Computed values

Calculations on Ni₄Sc₃Si₄ (No. 71) (structure optimized with r2SCAN, axes chosen so that c > b > a) with r²SCAN yield a ρλ along the a axis at constant λ of 16.6 ×10⁻¹⁶ Ω m², a ρλ along the b axis at constant λ of 32.7 ×10⁻¹⁶ Ω m², a ρλ along the c axis at constant λ of 21.4 ×10⁻¹⁶ Ω m² and a ratio λ/⟨σ⟩ of mean free path to direction-averaged conductivity (constant λ) of 21.8 ×10⁻¹⁶ Ω m².

Calculations on Hf₀.₅Zr₀.₅O₂ in the tetragonal P42/nmc structure with Sr replacing 3.12% of the cations, charge-balanced by vacancies on 1.56% of the O sites (+3% biaxial strain relative to the polar phase's (111) plane, lowest-energy orientation for this phase, one Zr₁₆Hf₁₅SrO₆₃ SQS cell) with r²SCAN+rVV10 (remark: the tetragonal cell is distorted, and is tetragonal only on average) yield an ECN(Sr) of 7.0, a mean bond length around Sr of 2.493 angstrom, an ECN(Hf) of 6.4, a mean bond length around Hf of 2.127 angstrom, an ECN(Zr) of 6.4 and a mean bond length around Zr of 2.143 angstrom.

Calculations on tetraisopropoxohafnium adsorbed on SiOCH, modeled as methylated amorphous SiO₂ with 2.8 Si-CH₃ and 1.4 OH per nm² (A = 1.45 nm² per cell) with optB88-vdW//r²SCAN+rVV10 (remark: not checked against measurements; one patch of a glass that a learned potential made; the slab may have a lower form) yield a molecular E_ads, negative for exothermic adsorption of -1.68 eV.

With r²SCAN, we obtain for V_O defect in the interface region of a-HfO₂ on a-In₃GaZn₂O₈ (0.5 Å into the amorphous In3GaZn2O8 from interface 1, total charge 0, reaction: the O vacancy + H2 → 2 H on its cations) (remark: one path at one site in one model; not checked against measurements) an activation barrier in the forward direction of 1.01 eV, a reverse barrier of 0.96 eV and an energy of the final state relative to the initial state of 0.05 eV.